[LAK] CrGe4 (space group Im-3m): magnetic moment = 0.48 μB/atom
[DFT-PBEsol] NiIr (space group #123), cell parameters taken from IrRh: magnetic moment = 0.00 μB/atom
[DFT-r2SCAN] FeLiCl₆ (space group #2): magnetic moment = 0.00 μB/atom
[PBEsol+U] OsLiF₆ (space group #149): magnetic moment = 0.38 μB/atom
[SCAN+rVV10] NbCoGa2 (space group P4/mmm), -2% uniaxial strain along [100]: magnetic moment = 0.17 μB/atom
[DFT-PBEsol] GdGeO (space group C2/m), on the lattice of GdSiO: magnetic moment = 0.00 μB/atom
[DFT-HSE06] NiFe₂Mn₂ (space group #107), ε_[001] = -0.5%, uniaxial: magnetic moment = 3.10 μB/atom
[optB86b-vdW+U] orthorhombic CuGeO₃, +1% (001) biaxial strain, out-of-plane dimension fixed (remark: not the ground state): magnetic moment = 0.20 μB/atom
[DFT-PBEsol] Fe₄VMg (space group #216), cell parameters taken from MgTiFe₄ (remark: doubtful): magnetic moment = 0.93 μB/atom
[DFT-HSE06] SnCo₄Zr (space group #216): magnetic moment = 1.03 μB/atom
[DFT-PBEsol] Co₂RuScC (space group #123): magnetic moment = 0.19 μB/atom
[DFT-r2SCAN] InFe (space group #65): magnetic moment = 1.20 μB/atom
[DFT-PBEsol] In₂CoSc₃ (space group #123), ε_biax = +2.4% in the (110) plane: magnetic moment = 0.05 μB/atom
[DFT-r2SCAN] Sc3Zr2TiCo6 (space group Cmmm), +1.2% biaxial strain in the (001) plane (remark: doubtful): magnetic moment = 0.29 μB/atom
[DFT-PBEsol] L12 Co₃Pt: magnetic moment = 1.39 μB/atom
[r2SCAN+SOC] GaIrRuV (space group #216), P = 4.5 GPa: magnetic moment = 0.25 μB/atom
[DFT-r2SCAN] Mn₄Mg₄Si₃Ge (space group #107), ε_[110] = +1.5%, uniaxial (remark: not the ground state; doubtful: the cells may be in different spin or electronic states, so their differences needn't come from the stated change): magnetic moment = 1.06 μB/atom
[rev-vdW-DF2] VHfS₂Se₂ (space group #12): magnetic moment = 0.17 μB/atom
[DFT-HSE06] NiWO4 (space group P-1) (remark: not the ground state): magnetic moment = 0.33 μB/atom
[rVV10] CuSiO₃ (space group #51), +1% (001) biaxial strain, out-of-plane dimension fixed (remark: not the ground state): magnetic moment = 0.20 μB/atom
[PBEsol+SOC] SrMoF6 (space group P312), -0.8% biaxial strain in the (11-20) plane: magnetic moment = 0.25 μB/atom
[MVS] CrCa₂O₄ (space group #139): magnetic moment = 0.29 μB/atom
[r2SCAN+rVV10] Co₄Fe₃Ge (space group #123), P = 8 GPa: magnetic moment = 1.95 μB/atom
[PBEsol+SOC] Au₄Mn (space group #87): magnetic moment = 0.82 μB/atom [lab value: saturation moment per atom 0.83 μB (macroscopic magnetization)]